Computed values

r²SCANh run on monoclinic BiBO₃ (P2₁/c) finished: calculated band gap = 4.44 eV
Boltzmann equation in r²SCAN, with Al's mass set to 58 run on orthorhombic Al₄CO₄ (Cmc2₁), temperature: 300, mass of: Al, mass: 58.0 finished: share of the lattice thermal conductivity that is tunnelling between modes at 300 K by the Boltzmann equation in r2SCAN, with one element's mass changed = 1.00 %, share of the heat-carrying phonons' scattering that is by four-phonon collisions at 300 K by the Boltzmann equation in r2SCAN, with one element's mass changed = 3.0 %, free path beyond which half of the heat is carried at 300 K by the Boltzmann equation in r2SCAN, with one element's mass changed = 204.0 nm, lattice thermal conductivity along a at 300 K by the Boltzmann equation in r2SCAN, with one element's mass changed = 46.84 W/(m K), lattice thermal conductivity along b at 300 K by the Boltzmann equation in r2SCAN, with one element's mass changed = 29.28 W/(m K), lattice thermal conductivity along c at 300 K by the Boltzmann equation in r2SCAN, with one element's mass changed = 37.42 W/(m K)
HSE run on orthorhombic SnCs₂As₂ (Ibam), temperature: 300 finished: lattice thermal conductivity along c at 300 K by the Boltzmann equation in HSE06 = 1.28 W/(m K)
vdW-DF3-opt2 run on rhombohedral SnSc₂Te₄ (R3̄m) finished: net magnetic moment = 0.00 μB per atom
r²SCAN+rVV10 run on Cd2ZnTe2Se (Cmc21) finished: bulk modulus = 49 GPa
r²SCAN+rVV10 run on monoclinic V₂O₅H₂ (C2/m) finished: volume = 9.4 Å³ per atom
r²SCAN+rVV10 run on La4SbTe2 (I-42d) finished: volume = 31.8 Å³ per atom
HSE06+D3 run on tetragonal BiAl₂Sb (I4̄2d) finished: formation energy = -0.05 eV per atom
r²SCAN run on monoclinic CdCuAgSiSe₄ (Pc) finished: shear modulus = 19 GPa, Young's modulus = 52 GPa
DD-r²SCANH with spin-orbit coupling run on monoclinic BiLuSrBaO₆ (Pc) finished: calculated band gap = 4.23 eV
r²SCAN run on Fe4Co5 (I4/mmm) finished: density = 8.42 g/cm³, energy above competing phases = -2 meV/atom, cohesive energy = 4.90 eV/atom, states at Fermi level = 0.33 per eV per atom
r²SCAN+rVV10 run on monoclinic Zn₃TeSe₂ (Cc) finished: volume = 24.2 Å³ per atom